First-principles data

formula & space group & system & method & remark & result \\
\hline
Ag5SbSe4 & C2/m & - & PET-MAD-S 1.6 (machine-learned potential) & without LO-TO splitting & ω_max(Γ) 192 1/cm \\
ZnAs2F12 & P-1 & at 6 GPa & rSCAN & - & computed band gap 5.36 eV \\
ordered Ba₀.₂₅Ca₀.₇₅MgBiH & I4mm, tetragonal & - & DFT-r2SCAN & - & V/N 23.2 Å³/atom \\
CH3N3O2Se & P-1 & at 6 GPa & r²SCAN+D3(BJ) & - & unit cell dimension a 5.378 Å; lattice constant b 5.668 Å; lattice parameter c 7.051 Å; volumetric mass density 2.925 g/cc; mean NN distance 1.263 Å; d_min(N–first shell) 1.125 Å \\
Ru-Rh-Co compound RuRhCo₆ & Pmm2, orthorhombic & -2% biaxial strain in the (001) plane & DFT-PBEsol & - & unit cell dimension a 2.499 Å; lattice constant b 7.830 Å; lattice parameter c 4.485 Å; volumetric mass density 10.55 g/cc; mean NN distance 2.412 Å; d_min(Rh–first shell) 2.499 Å \\
Ti-Co-Cu compound Ti₄CoCu₃ & I4mm, tetragonal & +1.6% biaxial strain in the (001) plane & DFT-r2SCAN & - & near-Fermi-level density of states (DOS, window half-width ≈ 0.2 eV) 0.867 states/eV per atom; energy relative to the unstrained structure 3.505 meV atom⁻¹; mean in-plane normal stress in the tension-positive convention 2.416 GPa \\
Co3Ni2Cu2 & R3m & - & PET-OMat-S (machine-learned potential) & - & Hill-averaged shear modulus G_H 78.99 GPa; VRH-averaged elastic modulus E 206.2 GPa; single-crystal elastic constant C11 316.5 GPa; single-crystal elastic constant C12 124.5 GPa; single-crystal elastic constant C13 95.28 GPa; single-crystal elastic constant C33 327.1 GPa \\
Li-Mg-Pt-Pb compound LiMgPtPb & F4̄3m, cubic & - & DFT-HSE06 & - & V/N 17.8 Å³/atom \\
Rb₂InBiCl₆ (rubidium indium bismuth chloride) & R3, rhombohedral & - & DFT-r2SCAN & - & E_form -1.57 eV/atom \\
Tl2YBiS4 & P2/m & on the lattice of K2YBiS4 & DFT-HSE06 & - & computed smallest direct gap 1.814 eV \\
Au-Sn compound Au₅Sn & R32, rhombohedral & +3% biaxial strain in the (0001) plane, other dimensions held & mBEEF & doubtful: the k-mesh, or the interpolation on it, may be too coarse & near-Fermi-level density of states (DOS, window half-width ≈ 0.2 eV) 0.309 states/eV per atom \\
ScBiO₄ (scandium bismuth oxide) & Cmmm, orthorhombic & +0.5% biaxial strain in the (010) plane & evGW0@r²SCAN & - & onset energy of strong light absorption (abs. coeff. 10/μm) 3.325 eV; optical reflectance for 589 nm light 15.25 %; refractive index at 589 nm 2.281; extinction coefficient κ (λ = 589 nm) 0.001; refractive index at 193 nm 2.186; extinction coefficient κ (λ = 193 nm) 0.558 \\
Ga3B4N4P3 & R3m & at 4.5 GPa & r²SCAN+rVV10 & - & unit cell dimension a 2.949 Å; lattice parameter c 60.38 Å; volumetric mass density 4.397 g/cc; mean NN distance 1.798 Å; d_min(P–first shell) 1.848 Å; distance from phosphorus to the furthest atom in its first coordination sphere 1.951 Å \\
InGaAl₅P₇ (indium gallium aluminum phosphide) & R3m, rhombohedral & +2% biaxial strain in the (0001) plane & r²SCAN+rVV10 & - & computed smallest direct gap 1.697 eV \\
NbMoTi₄Si₂C₈ & Pm, monoclinic & - & DFT-HSE06 & - & computed band gap 0.00 eV \\
PbCd3S4 & Pm & +2.25% biaxial strain in the (001) plane & PET-OMat-S+D3(BJ) (machine-learned potential) & - & V/N 26.9 Å³/atom \\
Na₂PbI₄ (sodium lead iodide) & Imma, orthorhombic & - & BEEF-vdW & - & computed band gap 1.46 eV \\
Mo-Ag-Ni-Al compound Mo₂Ag₂NiAl₃ & P4mm, tetragonal & - & DFT-HSE06 & doubtful: the run may have ended in a false, metastable or unconverged electronic or spin state & Hill-averaged shear modulus G_H 58.21 GPa; VRH-averaged elastic modulus E 148.8 GPa; single-crystal elastic constant C11 161.0 GPa; single-crystal elastic constant C12 129.5 GPa; single-crystal elastic constant C13 57.86 GPa; single-crystal elastic constant C33 195.9 GPa \\
ordered Cd₀.₈Zn₀.₂Se₀.₂Te₀.₈ & I4̄m2, tetragonal & - & DFT-HSE06 & - & computed band gap 1.59 eV \\
AgF₂H & R3̄m, rhombohedral & - & DFT-PBEsol & - & volumetric mass density 4.413 g/cc; mean NN distance 1.470 Å; unit cell dimension a 3.691 Å; lattice parameter c 14.05 Å; average of the 6 shortest interatomic distances from the Ag site 2.444 Å \\
ZnTiO₃ (zinc titanium oxide) & Pnma, orthorhombic & - & DFT-r2SCAN & - & Hill-averaged shear modulus G_H 104.0 GPa; VRH-averaged elastic modulus E 268.8 GPa; ν_H 0.292; polycrystalline longitudinal sound velocity 8.097 km s⁻¹; v_t (polycrystal) 4.387 km s⁻¹ \\
Pt-Fe-Co compound Pt₃Fe₂Co & Pmm2, orthorhombic & - & TM & doubtful: it includes the strain energy of another functional's geometry & E_form -0.09 eV/atom \\
Sr₂FeTaO₆ (strontium iron tantalum oxide) & P4/mmm, tetragonal & +3% biaxial strain in the (001) plane & vdW-DF-cx & - & total magnetic moment per atom 0.36 μB per atom \\
Co-Cu-Al compound CoCu₄Al₂ & R3̄m, rhombohedral & - & DFT-r2SCAN & - & total magnetic moment per atom 0.15 μB per atom \\